[PBEsol on r²SCAN geometries] In [I4/mmm], slip by 1/2[11-1] on (011) (remark: not checked against measurements): unstable stacking fault energy (relaxed only along the normal) = 83.8 mJ/m²
[HSE06 + transition-state theory with a kT/h prefactor] oxygen vacancy (V_O) close to the interface between amorphous HfO2 and amorphous In3GaZn2O8, 2.0 Å into the amorphous HfO2 from interface 1, total charge +1, reaction: H in the O vacancy → the vacancy + H on a nearby anion (remark: one path at one site in one model; not checked against measurements): log10 of the zero-point-corrected forward rate per second (at 125 °C) = -10.9, log10 of the zero-point-corrected forward rate per second (at 400 °C) = -0.9
[HSE06 on r²SCAN geometries] amorphous InGaZnO_x (In/Ga/Zn molar ratio 1/1/4), Zn atom (neighbours O at 1.95, 1.97, 2.10, 2.11 and 2.48 Å; nearest metal Zn at 2.85 Å; 4.31 Å from the defect) at interstitial H (charge 0; as H on metal; nearest metals Zn at 1.7 Å, In at 2.0 Å, Zn at 2.7 Å, In at 2.8 Å and Zn at 3.2 Å) (remark: a learned potential made the glass; the structure isn't a minimum in HSE06; the isotropic part lacks core polarization; this form is never the stable one in HSE06): isotropic ⁶⁷Zn hyperfine coupling = -12.1 MHz, principal ⁶⁷Zn hyperfine value (smallest in size) = -10.8 MHz, principal ⁶⁷Zn hyperfine value (middle in size) = -11.4 MHz, principal ⁶⁷Zn hyperfine value (largest in size) = -14.0 MHz
[DD-r²SCAN] 4H-SiC, point defect W_Si, Si_k site, net magnetic moment 0 μB when the charge is +2 and 1 μB when it is +1: transition level above valence band (+2/+1) = 1.13 eV, transition level below conduction band (+2/+1) = 2.37 eV
[r²SCAN ΔSCF on r²SCAN+rVV10 geometries] hydroxylated (-111) surface of monoclinic HfO2 with 2.3 terminal and 2.3 bridging OH groups per nm², N atom (in C8H20HfN2; bonded to 2 C and Hf, and to Hf of the surface) of the adsorbed product of the step O-H* + O-Hf(NEt2)3* → (O)2Hf(NEt2)2* + HNEt2 (earlier: Hf(NEt2)4 binds at O-H and loses NEt2 as HNEt2), θ = 0.76 nm⁻² (remark: not checked against measurements; the product may have lower forms): core-level N 1s binding-energy shift (relative to N bonded to 2 C and Hf in gaseous Hf(NEt2)4) = 0.22 eV, initial-state part of the N 1s shift (relative to N bonded to 2 C and Hf in gaseous Hf(NEt2)4) = 1.14 eV, final-state (screening) part of the N 1s shift (relative to N bonded to 2 C and Hf in gaseous Hf(NEt2)4) = -0.92 eV
[PBEsol on r²SCAN+rVV10 geometries] vacuum-separated Hf0.5Zr0.5O2 (010) slab containing 6 cation planes and constructed from the non-centrosymmetric orthorhombic structure (space group Pca2_1), polar axis: c, cation order: alternating Hf/Zr planes, added O (as peroxide): 2 per face per 27 Å² cell (remark: not checked against measurements): surface energy (mean of both faces, relative to the crystal and free O2 at 0 K) = 1.84 J/m², energy relative to the bulk monoclinic (P21/c) phase and free O2 at 0 K = 563.5 meV per cation, energy of the crystal that it was cut from relative to the bulk monoclinic (P21/c) phase = 55.2 meV per cation, energy change from the bare film (per O added as a peroxide, taking up O2, negative if favorable) = 0.029 eV, magnitude of the difference between its faces' vacuum levels = 0.01 eV
[ωB97X-D3(BJ)] gaseous TaCl3(NH2), name: amidotrichlorotantalum: Ta-Cl distance (center to ligand) = 2.299 Å, Ta-N distance = 1.944 Å, smallest Cl-Ta-Cl angle = 107 degrees, largest Cl-Ta-Cl angle = 120 degrees, smallest Cl-Ta-N angle = 104 degrees, largest Cl-Ta-N angle = 114 degrees
[r²SCAN] Ru [P63/mmc], free-standing (11-20) nanofilm (thickness 0.95 nm), thickness 7 ML, temperature 300 K, current direction [1-100] (remark: not checked against measurements; magnetic here, unlike the bulk, perhaps spuriously; functionals differ widely on its moments): ballistic conductance per width = 9.90 G₀/nm, ballistic conductance per cross-sectional area = 0.809 ×10¹⁵ S/m², ratio to the bulk's ballistic conductance per area = 0.576, ratio to the bulk's conductivity (at the same constant relaxation time) = 0.235, share of the ballistic conductance in the majority spin channel = 56 %
[transition-state theory on rev-vdW-DF2//r²SCAN+rVV10] clean copper (111) surface, RuO4 adsorbed on a full inhibitor layer of acetylacetone (enol) (bound by Hacac → C5H7O2* + ½ H2; 2.7 per nm²), less one molecule per cell,, surface cell area 1.48 nm², p = 10 Pa (remark: not checked against measurements; the inhibitors move aside, over an unknown barrier; with estimated vibrations): log10 of the equilibrium fractional coverage by the intact molecule, ignoring reactions (250 °C) = 0.0
[r²SCAN] amorphous InGaZnO_x (In/Ga/Zn molar ratio 1/1/2), O atom (bonded to 1 In and 3 Zn at 1.84 to 2.21 Å), quenched structure 1, no defects (remark: such values missed their lab check; a learned potential made the glass): quadrupole coupling C_Q of ¹⁷O = 2.63 MHz, field-gradient asymmetry η = 0.82
[HSE06] O vacancy in an O-enriched stack of amorphous SiO2 between Mo(110) electrodes, 1.8 extra O per nm², N = 8.9×10¹³ cm⁻², 1.7 Å from the electrode's outermost plane at interface 1, site with 2 Mo and 1 Si bonds (remark: one site in one model; only metastable here; includes a wider rearrangement of the stack; not checked against measurements): formation energy at the electrode's Fermi level (against O2 molecules) = 4.22 eV, scavenging energy to move this site's O into the electrode (negative if favourable) (between the electrode's inner atoms) = 3.61 eV, energy to move this site's O to the nearer interface (negative if favourable) = 0.26 eV
[binary-encounter-Bethe (BEB) theory on Hartree-Fock orbitals with an ωB97M-V threshold] gaseous n-C4H10, name: butane (remark: not checked against measurements): electron-impact ionization rate coefficient (Maxwellian electrons, kT = 2 eV) = 1.5e-16 m³/s, electron-impact ionization rate coefficient (Maxwellian electrons, kT = 3 eV) = 1.6e-15 m³/s, electron-impact ionization rate coefficient (Maxwellian electrons, kT = 5 eV) = 1.2e-14 m³/s, electron-impact ionization rate coefficient (Maxwellian electrons, kT = 10 eV) = 7.2e-14 m³/s
[PBEsol on r²SCAN+rVV10 geometries] vacuum-separated ZrO2 (001) slab containing 6 cation planes and constructed from the non-centrosymmetric orthorhombic structure (space group Pca2_1), polar axis c, with 2 × (O added as a peroxide) on each face per 27 Å² cell, faces named by its polarization as cut (remark: not checked against measurements): energy of the crystal that it was cut from relative to the bulk monoclinic (P21/c) phase = 52.3 meV per cation
[HSE06 on r²SCAN geometries] amorphous InGaZnO_x (In/Ga/Zn molar ratio 5/1/6), In atom (with a share of the trapped electrons; neighbours O at 2.14, 2.17, 2.19 and 2.46 Å; nearest metal Zn at 2.54 Å; 1.52 Å from the defect) at an O vacancy (charge 0; the missing O was bonded to 1 In and 3 Zn; nearest metals In at 1.5 Å, Zn at 1.5 Å, Zn at 2.4 Å, Zn at 2.9 Å and In at 3.5 Å) (remark: such values missed their lab check, which had only other elements; a learned potential made the glass; it may ionize in a larger cell): quadrupole coupling C_Q of ¹¹⁵In = -182 MHz, field-gradient asymmetry η = 0.56
[optB88-vdW//rev-vdW-DF2] reaction OH* → H* + O* on N-terminated ε-TaN(10-11) (remark: not checked against measurements): reaction energy (each species adsorbed separately) = -1.15 eV
[r²SCAN+rVV10] substrate-free cubic CeO2 film (Fm-3m fluorite phase, (110) orientation, 8 cation layers), 6 H2O adsorbed on each surface per 42 Å² cell (remark: the same calculation in HSE06 missed its lab check; some molecules are loosely bound and turn easily; sensitive to the arrangement of H; the k-mesh can miss a band edge): ionisation energy (from the bulk band edge, mean of both faces) = 7.04 eV
[LDA] bilayer of H-MoSTe (S-Mo-Te from the bottom) on MoSe2 sliding from AbA BaB to AbA CbC stacking, stacking notation starts at the bottom, capitals mark anions, common in-plane lattice imposed on the layers (remark: not checked against measurements): lattice constant = 3.268 Å, change in the electrostatic potential step (vacuum above minus below) = -61.0 mV, switchable 2D polarization (half the magnitude of the change in the vertical dipole per area) = 0.270 pC/m, sliding barrier (out of AbA BaB stacking) = 24.82 meV per unit cell, sliding barrier per area (out of AbA BaB stacking) = 2.684 meV/Å², sliding barrier (out of AbA CbC stacking) = 11.20 meV per unit cell
[r²SCAN+rVV10//rev-vdW-DF2] PdAl [P213], (110) surface plane, outer planes as cut: Al/Al/AlPd/Pd at depths of 0.0/0.4/1.1/1.8 Å (remark: not checked against measurements): work function = 4.24 eV
[r²SCAN-D4//ωB97X-D3(BJ)] dissociative ionization of gaseous W(C2H4)(CO)5 by electron impact to give W(C2H4)(CO)4 + CO⁺ + 2 e⁻ (remark: not checked against measurements): thermochemical threshold energy at 0 K = 15.55 eV
[scalar-relativistic r²SCAN] isolated neutral H–S atom pair, for the lowest-energy unrestricted determinant found: net number of unpaired spins (0.25 Å apart) = 1, net number of unpaired spins (0.3 Å apart) = 1, net number of unpaired spins (0.35 Å apart) = 1, net number of unpaired spins (0.4 Å apart) = 1, net number of unpaired spins (0.45 Å apart) = 1, net number of unpaired spins (0.5 Å apart) = 1
[transition-state theory on ωB97M-V//r²SCAN+rVV10 with a CCSD(T) cluster correction] chlorine-terminated Si(001)-2×1 surface, reaction PH3(g) + Cl* → PH2* + HCl(g) (exchange with a surface group; the two bonds swap partners) at a surface Si atom, periodic surface cell, 2.36 nm² (remark: not checked against measurements): log10 of the rate of crossing the barrier in s⁻¹ (from the gas at 1 Torr, per free site, 400 °C) = -5.2, log10 of the rate of crossing the barrier in s⁻¹ (from the gas at 1 Torr, per free site, 600 °C) = -3.4, log10 of the rate of crossing the barrier in s⁻¹ (from the gas at 1 Torr, per free site, 800 °C) = -2.3, log10 of the rate of crossing the barrier in s⁻¹ (from the gas at 1 Torr, per free site, 1000 °C) = -1.4
[ωB97M-V//ωB97X-D3(BJ)] the gas-phase dissociative ionization e⁻ + SiMe(CF3) → Si(CF3)⁺ (rearranged) + CH3 + 2 e⁻ (remark: not checked against measurements): thermochemical threshold energy at 0 K = 9.73 eV
[HSE06] GeSi3 [P-4m2], point defect Na_i, alloy with an ordered atomic arrangement: distance from the Na atom to its nearest neighbour, Si (charge +1) = 2.52 Å
[ωB97M-V//r²SCAN+rVV10] dried amorphous SiO2, with strained, exposed Si and 1.4 free OH per nm², PCl3 adsorbed, 1.45 nm² cell (remark: not checked against measurements; one patch of a glass that a learned potential made; the slab has a lower form): molecular adsorption energy (negative if bound) = -0.66 eV